Sr3LaP3 (Cc) by r2SCAN -> net spin moment 0.00 Bohr magnetons per atom